First-principles data

| formula | symmetry | case | functional | result |
|---|---|---|---|---|
| MnRuSe2 | P-4m2 | sheet, 2 layers | rVV10 | average nearest-neighbour interatomic distance 2.468 Å; distance between the outermost atomic planes 8.854 Å; average spacing between neighboring layers 5.716 Å |
| Ti5Pd | P4/mmm | (110) surface, 8.2 Å film | DFT (r2SCAN) | average nearest-neighbour interatomic distance 2.687 Å; geometric slab thickness excluding atomic radii 6.401 Å; minimum atomic pair distance r_min 2.590 Å |
| tetragonal Mn4CuAl5 | P4/mmm, no. 123 | (1 1 0) facet, 5.8 Å film | DFT-PBEsol | average nearest-neighbour interatomic distance 2.545 Å; geometric slab thickness excluding atomic radii 4.181 Å; minimum atomic pair distance r_min 2.499 Å |
| Fe2Pd6Ag | - | (001) thin film, about 8 Å thick (on the ordered crystal's own axes), with Mn for the outermost Fe | DFT-PBEsol | average nearest-neighbour interatomic distance 2.590 Å; distance between the outermost atomic planes 6.560 Å; substituent–host nearest-neighbor distance in the film 2.539 Å |
| MgRh2Zn2 | - | (100) thin film, about 14 Å thick (on the ordered crystal's own axes), with In for the outermost Zn | DFT-PBEsol | average nearest-neighbour interatomic distance 2.558 Å; distance between the outermost atomic planes 13.45 Å; substituent–host nearest-neighbor distance in the film 2.638 Å |
| cubic Rb2NbCl6 | Fm-3m, no. 225 | (1 1 1) facet, 11.5 Å film | DFT (r2SCAN) | average nearest-neighbour interatomic distance 2.653 Å; geometric slab thickness excluding atomic radii 8.613 Å; minimum atomic pair distance r_min 2.410 Å |
| monoclinic CdSbP | C2, no. 5 | (1 0 0) facet, 8.8 Å film | hybrid DFT (HSE06) | average nearest-neighbour interatomic distance 2.484 Å; geometric slab thickness excluding atomic radii 7.521 Å; minimum atomic pair distance r_min 2.186 Å |
| tetragonal PdAg4Zn5 | P4/mmm, no. 123 | (1 0 1) facet, 9.1 Å film | DFT (r2SCAN) | average nearest-neighbour interatomic distance 2.631 Å; geometric slab thickness excluding atomic radii 8.253 Å; minimum atomic pair distance r_min 2.502 Å |
| Nb3Br8 | P-3m1 | sheet, 2 layers | r²SCAN+D3(BJ) | average nearest-neighbour interatomic distance 2.627 Å; distance between the outermost atomic planes 10.62 Å; average spacing between neighboring layers 6.567 Å |
| tetragonal Mg2Y3Sc | P4/mmm, no. 123 | (1 0 1) facet, 10.4 Å film | DFT (r2SCAN) | average nearest-neighbour interatomic distance 3.273 Å; geometric slab thickness excluding atomic radii 9.339 Å; minimum atomic pair distance r_min 3.200 Å |
| tetragonal TiTaWAl | P4mm, no. 99 | (1 1 0) facet, 11.5 Å film | DFT (r2SCAN) | average nearest-neighbour interatomic distance 2.712 Å; geometric slab thickness excluding atomic radii 9.655 Å; minimum atomic pair distance r_min 2.644 Å |
| LiLaAg2P2 | - | (10-10) thin film, about 15 Å thick (on the ordered crystal's own axes), with In for the outermost Ag | DFT-PBEsol | average nearest-neighbour interatomic distance 2.624 Å; distance between the outermost atomic planes 14.37 Å; substituent–host nearest-neighbor distance in the film 2.637 Å |
| Ag5Al | Cmmm | (010) surface, 6.0 Å film | DFT (r2SCAN) | average nearest-neighbour interatomic distance 2.799 Å; geometric slab thickness excluding atomic radii 3.893 Å; minimum atomic pair distance r_min 2.793 Å |
| Zr3Co2Cu | P4/mmm | (110) surface, 6.7 Å film | DFT (r2SCAN) | average nearest-neighbour interatomic distance 2.643 Å; geometric slab thickness excluding atomic radii 4.595 Å; minimum atomic pair distance r_min 2.512 Å |
| orthorhombic Pd2In | Pnma, no. 62 | (0 0 1) facet, 16.5 Å film | DFT (r2SCAN) | average nearest-neighbour interatomic distance 2.718 Å; geometric slab thickness excluding atomic radii 15.08 Å; minimum atomic pair distance r_min 2.604 Å |
| orthorhombic LaCoC2 | Amm2, no. 38 | (0 1 0) facet, 11.3 Å film | DFT (r2SCAN) | average nearest-neighbour interatomic distance 1.835 Å; geometric slab thickness excluding atomic radii 9.975 Å; minimum atomic pair distance r_min 1.305 Å |
| Al2PAs | - | (110) thin film, about 8 Å thick, with Sb for the outermost As | DFT-PBEsol | average nearest-neighbour interatomic distance 2.376 Å; distance between the outermost atomic planes 6.979 Å; substituent–host nearest-neighbor distance in the film 2.601 Å |
| Ta6Nb | R-3 | (10-11) surface, 8.2 Å film | DFT (r2SCAN) | average nearest-neighbour interatomic distance 2.723 Å; geometric slab thickness excluding atomic radii 7.292 Å; minimum atomic pair distance r_min 2.646 Å |
| Pt2S3Se | P2/m | sheet, 2 layers | HSE06+D3 | average nearest-neighbour interatomic distance 2.387 Å; distance between the outermost atomic planes 8.175 Å; average spacing between neighboring layers 5.340 Å |
| NiTi2O5 | Cmcm | (001) surface, 4.9 Å film | hybrid DFT (HSE06) | average nearest-neighbour interatomic distance 1.802 Å; geometric slab thickness excluding atomic radii 4.006 Å; minimum atomic pair distance r_min 1.659 Å |
| tetragonal Pd7BiTe2 | I4/mmm, no. 139 | (1 0 0) facet, 8.7 Å film | DFT (r2SCAN) | average nearest-neighbour interatomic distance 2.657 Å; geometric slab thickness excluding atomic radii 7.779 Å; minimum atomic pair distance r_min 2.605 Å |
| trigonal Mg2YAs2 | P-3m1, no. 164 | (0001) facet, 13.7 Å film | DFT (r2SCAN) | average nearest-neighbour interatomic distance 2.672 Å; geometric slab thickness excluding atomic radii 11.72 Å; minimum atomic pair distance r_min 2.567 Å |
| orthorhombic LaFeSi2 | Cmcm, no. 63 | (1 0 0) facet, 6.2 Å film | DFT (r2SCAN) | average nearest-neighbour interatomic distance 2.504 Å; geometric slab thickness excluding atomic radii 4.854 Å; minimum atomic pair distance r_min 2.263 Å |
| La2ScAg | P4mm | (110) surface, 5.0 Å film | DFT (r2SCAN) | average nearest-neighbour interatomic distance 2.960 Å; geometric slab thickness excluding atomic radii 2.859 Å; minimum atomic pair distance r_min 2.717 Å |
| tetragonal Hf5Pd3 | P4/mmm, no. 123 | (1 1 0) facet, 9.1 Å film | DFT (r2SCAN) | average nearest-neighbour interatomic distance 2.732 Å; geometric slab thickness excluding atomic radii 7.379 Å; minimum atomic pair distance r_min 2.655 Å |
| tetragonal Ga5PAs4 | I-4m2, no. 119 | (1 0 0) facet, 4.0 Å film | hybrid DFT (HSE06) | average nearest-neighbour interatomic distance 2.368 Å; geometric slab thickness excluding atomic radii 3.739 Å; minimum atomic pair distance r_min 2.282 Å |
| rhombohedral Ba2CuZn | R3m, no. 160 | (11-20) facet, 4.5 Å film | DFT (r2SCAN) | average nearest-neighbour interatomic distance 2.796 Å; geometric slab thickness excluding atomic radii 2.391 Å; minimum atomic pair distance r_min 2.418 Å |
| CaIn2 | P63/mmc | (11-20) surface, 9.7 Å film | DFT (r2SCAN) | average nearest-neighbour interatomic distance 3.059 Å; geometric slab thickness excluding atomic radii 7.747 Å; minimum atomic pair distance r_min 2.949 Å |
| KIrS2 | R3m | (11-20) surface, 16.6 Å film | DFT (r2SCAN) | average nearest-neighbour interatomic distance 2.531 Å; geometric slab thickness excluding atomic radii 16.08 Å; minimum atomic pair distance r_min 2.251 Å |
| orthorhombic RuPd5GeSi2 | Amm2, no. 38 | (1 1 0) facet, 6.9 Å film | DFT (r2SCAN) | average nearest-neighbour interatomic distance 2.367 Å; geometric slab thickness excluding atomic radii 6.315 Å; minimum atomic pair distance r_min 2.232 Å |
| monoclinic Nb4Ru5Co | C2/m, no. 12 | (1 1 0) facet, 11.9 Å film | DFT (r2SCAN) | average nearest-neighbour interatomic distance 2.523 Å; geometric slab thickness excluding atomic radii 10.88 Å; minimum atomic pair distance r_min 2.364 Å |
| monoclinic Sr4Cu2Al3 | C2/m, no. 12 | (1 1 0) facet, 15.5 Å film | DFT (r2SCAN) | average nearest-neighbour interatomic distance 2.774 Å; geometric slab thickness excluding atomic radii 14.85 Å; minimum atomic pair distance r_min 2.333 Å |